| Crystal | Symmetry | Case | Method | Remark | Result |
|---|---|---|---|---|---|
| polar orthorhombic (Pca21) HfO2 with La on 6.25% of the cation sites, compensating vacancies on 1.56% of the O sites and uncompensated vacancies on 3.12% of the O sites | - | stress-free, one quasi-random Hf30La2O61 cell | PBEsol | not checked against measurements; the gap is narrow, which makes responses unsure | Hill-averaged bulk modulus 198 GPa; Hill average of the shear modulus, μ_H 98 GPa |
| slab model of the monoclinic HfO2 (010) surface (P21/c, free-standing, 6 cation layers) | - | lattice relaxed parallel to the surface, original as-cut areas, both faces bare | r2SCAN+rVV10 | not checked against measurements; the k-mesh can miss a band edge | mean ionization potential (IP) of the top and bottom surfaces 8.41 eV; electron affinity χ (two-surface average) 3.99 eV; computed energy gap (counting any surface states) 4.4 eV |
| a-Si3N4 with an areal density of 4.3 per nm² for NH2 and 4.3 per nm² for NH | - | reaction N-H* + Hf(MeCp)2Me(OMe) → N-Hf(MeCp)2(OMe)* + CH4 (Hf(MeCp)2Me(OMe) = methoxo(methyl)bis(methylcyclopentadienyl)hafnium) at a full inhibitor layer of acetic acid (bound by AcOH + NH2* → C2H3O2* + NH3; 4.3 per nm²), 1.16 nm² periodic slab, gas held at 10 Pa | transition-state theory on rev-vdW-DF2//r2SCAN+rVV10 | not checked against measurements; a spectator ligand has slipped on or left its metal; its edge-sharing tetrahedra may be unusually reactive; one patch of a glass that a learned potential made; the slab has a lower form; with estimated vibrations | log10 of the site-normalized net reaction rate in s⁻¹ at 150 °C, with competing channels neglected -28.1; log10 of the site-normalized net reaction rate in s⁻¹ at 250 °C, with competing channels neglected -23.6; log10 of the site-normalized net reaction rate in s⁻¹ at 350 °C, with competing channels neglected -20.6 |
| F_1 on monolayer WSe2 | - | - | r2SCAN+rVV10 | not checked against measurements | energy of adsorption from the free atom (negative for stable adsorption) -1.522 eV |
| amorphous InGaZnO4 with a low mass density of 5.24 g cm⁻³ | - | Zn atom (bonded to 4 O; 3.89 Å from the defect) at interstitial H (charge -1; as a hydroxyl; nearest metals Ga at 2.4 Å, Zn at 2.5 Å, Zn at 2.5 Å, In at 2.6 Å and In at 3.1 Å) | r2SCAN | not checked against measurements; a learned potential made the glass; metals trap two of the electrons, and in HSE06 such forms are almost never as stable as charge +1; includes a lasting rearrangement of the glass; without the cell's charged background, about 0.2 eV higher per unit of positive charge; with the core hole its sign may differ | Zn 1s binding energy shift in the initial-state approximation, relative to the Zn mean in the pristine film -0.13 eV; initial-state Zn 1s core-level binding energy shift relative to the same atom in the defect-free structure 0.02 eV |
| amorphous oxide with a metal composition of In:Ga:Zn = 1:3:2 | - | Ga atom (neighbours O at 1.80, 1.83 and 1.89 Å; nearest metal Ga at 3.17 Å; 1.89 Å from the defect) with the most spin in its sphere at an O vacancy (charge +1; the missing O was bonded to 2 Ga and 1 Zn; nearest metals Ga at 1.9 Å, Zn at 2.0 Å, Ga at 2.2 Å, Ga at 3.7 Å and Zn at 3.9 Å) | LAK on r2SCAN geometries | a learned potential made the glass; this form is never the stable one in HSE06 | local s spin magnetization inside the PAW sphere 0.043 electrons; l = 1 projected spin population in the atom's PAW augmentation sphere 0.066 electrons; d component of the site-projected spin magnetisation (PAW sphere) 0.008 electrons |
| pristine (100) surface of TiN | - | tetrakis(dimethylamido)hafnium adsorbed on a full inhibitor layer of aniline (bound by aniline → C6H6N* + ½ H2; 4.5 per nm²), less one molecule per cell,, 1.78 nm² periodic slab, gas held at 10 Pa | transition-state theory on optB88-vdW//r2SCAN+rVV10 | not checked against measurements; with estimated vibrations | log₁₀ of the equilibrium fractional surface coverage of the undissociated molecule at 250 °C, reactions excluded -7.5 |
| Ir3ScB | Pm-3m | r2SCAN-optimized geometry | LAK + Boltzmann transport with a constant relaxation time | the same calculation in r2SCAN missed its lab check on Hall coefficients for a constant mean free path | ordinary low-field Hall coefficient R_H at 295 K (negative for electrons) 0.050 ×10⁻¹⁰ m³/C |
| alpha-quartz SiO2 | - | Al atom occupying a Si lattice site complexed with a N atom occupying an O lattice site, charge 0, spin 1, about C1 symmetry, nucleus: Al with 3 O at 1.69 to 1.70 Å and 1 N at 1.93 Å, part of the defect, 1.93 Å from the atom with the most spin | HSE06 | the isotropic part lacks core polarization | isotropic component of the aluminum-27 hyperfine interaction -15.7 MHz; ²⁷Al anisotropic hyperfine constant b (A∥ = a + 2b) 1.18 MHz |
| bare Si(100), with buckled dimers (p(2×2)) | - | GeCl4 adsorbed, 1.18 nm² cell, gas at 10 Pa | transition-state theory on rev-vdW-DF2//r2SCAN+rVV10 | this method missed its lab check on desorption; a lower, reacted state exists | log₁₀ of the equilibrium fractional surface coverage of the undissociated molecule at 250 °C, reactions excluded -8.1 |
| HF attack on an InF2(H2O)-OIn(OH)2(H2O) cluster representing In2O3 with In–O bond rupture in aqueous medium | - | extra explicit waters: 3, etchant: 1 M, path: new group binds to the metal first | LC-ωPBE-D3(BJ)/SMD//B3LYP-D4 | this method missed its lab check; includes the metal's uptake of water; the metal may hold too few waters; forms with a further bridge, which can be much lower, were left out | ΔG_RC relative to isolated reactants (T = 25 °C) -57.4 kJ mol⁻¹; Gibbs free energy change at 25 °C from the separated reactants to transition state 1 (In-F bond-forming step) -40.5 kJ mol⁻¹; free energy at 25 °C of the intermediate with the bond unbroken and a new non-aqua ligand on the metal centre, relative to the isolated reactants -92.5 kJ mol⁻¹; ΔG_TS2 (In-O breaking + H transfer, T = 25 °C, relative to the free reactants) -44.4 kJ mol⁻¹; free energy of the product complex with respect to the isolated reactants at 25 °C -53.3 kJ mol⁻¹ |
| thermal ALD of Ru on Ru(0001) from Ru(cymene)(tmm), then O2, then NH3 | - | doses: 10 Pa for 2 s then 100 Pa for 10 s then 100 Pa for 10 s, with 5 s purges, cymene: p-cymene, tmm: trimethylenemethane | a mean-field microkinetic model on optB88-vdW//rev-vdW-DF2 (worse than guessing on published processes) | this model missed its lab check; the model has no sink for the precursor's carbon, so any that stays limits growth; no sign that the precursor is stable | highest temperature of the ALD window, scanned from 50 to 400 °C 400 °C |